DFT results

Crystal, Space group, System, Theory, Mean density of states in a window of roughly ±0.4 eV centred on E_F [states/eV per atom]
RuNiAl3, I4mm, "neutral Ru vacancy, calculated in a cell of 25 atoms", DFT (PBEsol), 0.365
NiCo2S4, I41/amd, "substitutional Sb impurity at the Ni site, substituted fraction x = 1/4", DFT (PBEsol), 0.475